trigonal Ba$_3$Ni$_2$SeO$_9$ in P3m1 by r2SCAN+U -> rigidity modulus 48 GPa, elastic modulus 125 GPa
tetragonal Li$_6$MgSe$_4$ in P$\bar{4}$2m by r2SCAN -> rigidity modulus 25 GPa, elastic modulus 60 GPa
rhombohedral Nb$_2$Cr$_2$C$_3$ in R$\bar{3}$m by r2SCAN -> rigidity modulus 107 GPa, elastic modulus 271 GPa
rhombohedral InGeTe in R$\bar{3}$m by r2SCAN+rVV10 -> rigidity modulus 17 GPa, elastic modulus 43 GPa